First-principles data

K2Ag [P6_3/mmc] / r2SCAN+rVV10 / atomic volume: 50.5 A^3/atom